Li3Mn5Pt4Sn4 [P-43m] by r²SCAN -> magnetic moment per atom 0.82 μB per atom
Zr₄As₅ [No. 194] by r²SCAN -> magnetic moment per atom 0.00 μB per atom
AlSbO₃ [No. 148] by rev-vdW-DF2 -> magnetic moment per atom 0.00 μB per atom
CaMgSi [Pnma] by GGA-PBEsol -> magnetic moment per atom 0.00 μB per atom
NiSeO4 [Cmcm] by r2SCAN+U+rVV10 -> magnetic moment per atom 0.00 μB per atom
NaBa4Lu3H6O6 [Cmmm] by r²SCAN -> magnetic moment per atom 0.00 μB per atom
Ta5Ge3 [P4mm] by r²SCAN -> magnetic moment per atom 0.05 μB per atom
Sc2RhIn [Fm-3m] by r²SCAN -> magnetic moment per atom 0.00 μB per atom
Sr₃Al₂O₆ [No. 139] by r²SCAN -> magnetic moment per atom 0.00 μB per atom
RbTl₃Sr₈BiNb₁₁O₄₀ [No. 6] by r2SCANh -> magnetic moment per atom 0.00 μB per atom
VO₂F [No. 12] by r2SCAN+rVV10 -> magnetic moment per atom 0.00 μB per atom
Ni₃Ge₂Si [No. 59] by r²SCAN -> magnetic moment per atom 0.00 μB per atom